First-principles data

Within r²SCAN+rVV10, the cubic Al(111)/cubic CaF₂(111) interface is found to have a shortest distance across of 1.93 Å and an interface dipole of 1.25 eV. P63/mmc Sm(0001) on F-43m ZnS(110) was studied in r²SCAN+rVV10, where its shortest distance across equals 2.67 Å and its interface dipole equals -0.950 eV. the orthorhombic CuSe₂(010)/cubic BaF₂(111) interface was studied in r²SCAN+rVV10, where its shortest distance across equals 3.00 Å and its interface dipole equals 0.312 eV. P6/mmm BaAg5(10-10) on P63mc AlN(10-10), fit 2 was studied in r²SCAN+rVV10, where its shortest distance across equals 2.53 Å and its interface dipole equals -1.20 eV. Within r²SCAN+rVV10, the tetragonal NbGa₃(101)/cubic CaO(100) interface, coincidence cell 2 is found to have a shortest distance across of 1.90 Å and an interface dipole of 2.28 eV. the cubic BaSnO₃(110)/cubic Cu₂O(110) interface was studied in r²SCAN+rVV10, where its shortest distance across equals 1.83 Å and its interface dipole equals 0.485 eV. Fm-3m Al(111) on P42/mnm ZnF2(110), fit 4 was studied in r²SCAN+rVV10, where its shortest distance across equals 1.87 Å and its interface dipole equals -0.936 eV. Within r²SCAN+rVV10, I4/mmm La2BiO2(101) on Fm-3m BaO(100) is found to have a shortest distance across of 2.33 Å and an interface dipole of 1.48 eV. the hexagonal Sm(0001)/hexagonal GaN(101̄0) interface, coincidence cell 3 was studied in r²SCAN+rVV10, where its shortest distance across equals 2.46 Å and its interface dipole equals -0.602 eV. Within r²SCAN+rVV10, the cubic NdPt₂(110)/tetragonal ZnF₂(100) interface is found to have a shortest distance across of 2.34 Å and an interface dipole of -1.21 eV. the monoclinic Ta₂Se₃(101̄)/cubic Li₂Se(110) interface was studied in r²SCAN+rVV10, where its shortest distance across equals 2.78 Å and its interface dipole equals 0.182 eV. the hexagonal MnAs(101̄0)/cubic SrTiO₃(110) interface was studied in r²SCAN+rVV10, where its shortest distance across equals 1.88 Å and its interface dipole equals 0.929 eV. Within r²SCAN+rVV10, the cubic HfC(100)/cubic CaO(100) interface is found to have a shortest distance across of 2.35 Å and an interface dipole of 2.72 eV. the cubic Fe(110)/trigonal GeO₂(011̄1) interface, coincidence cell 2 was studied in r²SCAN+rVV10, where its shortest distance across equals 1.86 Å and its interface dipole equals -1.06 eV. Within r²SCAN+rVV10, the trigonal Ti₂O(011̄1)/cubic SrTiO₃(110) interface is found to have a shortest distance across of 1.89 Å and an interface dipole of -0.267 eV. Within r²SCAN+rVV10, the tetragonal YSi₂(001)/cubic CaS(100) interface, coincidence cell 2 is found to have a shortest distance across of 2.75 Å and an interface dipole of 1.12 eV. the hexagonal TaGe₂(101̄1)/hexagonal AlN(101̄0) interface, coincidence cell 2 was studied in r²SCAN+rVV10, where its shortest distance across equals 1.93 Å and its interface dipole equals 0.852 eV. the SiO₂(001) [P4₁2₁2]/tetragonal NiSi₃P₄(102) interface was studied in r²SCAN+rVV10, where its shortest distance across equals 1.62 Å. Within r²SCAN+rVV10, the tetragonal In(101)/orthorhombic CaZrO₃(010) interface is found to have a shortest distance across of 2.30 Å and an interface dipole of 2.35 eV. the cubic CuAu₃(100)/cubic SrO(100) interface was studied in r²SCAN+rVV10, where its shortest distance across equals 1.94 Å and its interface dipole equals 2.51 eV. Within r²SCAN+rVV10, Im-3 IrP3(100) on P-43m Cu3NbSe4(100) is found to have a shortest distance across of 2.37 Å. Within r²SCAN+rVV10, the cubic Na(111)/hexagonal K₃Sb(0001) interface is found to have a shortest distance across of 3.16 Å and an interface dipole of 1.04 eV. Within r²SCAN+rVV10, P63/mcm Sc5Si3(10-10) on Pm-3m KTaO3(110) is found to have a shortest distance across of 2.03 Å and an interface dipole of -0.862 eV. Within r²SCAN+rVV10, the cubic ScSe(100)/cubic LiCl(100) interface is found to have a shortest distance across of 3.32 Å and an interface dipole of 0.277 eV. Within r²SCAN+rVV10, Pnma ZrPtGe(100) on Fm-3m CaO(100) is found to have a shortest distance across of 2.14 Å and an interface dipole of 3.02 eV. Within r²SCAN+rVV10, the hexagonal Zn(0001)/trigonal SrSb₂O₆(112̄0) interface is found to have a shortest distance across of 1.92 Å and an interface dipole of -0.497 eV. the cubic CuCl(100)/orthorhombic Bi₂SiO₅(100) interface was studied in r²SCAN+rVV10, where its shortest distance across equals 1.95 Å and its interface dipole equals 1.21 eV. the cubic TiN(100)/hexagonal Pd₂Si(101̄0) interface was studied in r²SCAN+rVV10, where its shortest distance across equals 2.21 Å and its contact potential equals -1.81 eV. Within r²SCAN+rVV10, R-3m PtCoO2(01-12) on Pnma SnS(100) is found to have a shortest distance across of 2.19 Å and an interface dipole of 0.893 eV. Within r²SCAN+rVV10, Fm-3m Al(111) on R-3 BaSnF6(10-10), fit 4 is found to have a shortest distance across of 1.97 Å and an interface dipole of 0.475 eV. P63/mmc Ti(0001) on Pna21 ZnSiN2(120) was studied in r²SCAN+rVV10, where its shortest distance across equals 1.89 Å and its interface dipole equals 0.0924 eV. Within r²SCAN+rVV10, the tetragonal FePd(100)/rhombohedral LaAlO₃(101̄4) interface is found to have a shortest distance across of 2.00 Å and an interface dipole of 0.181 eV.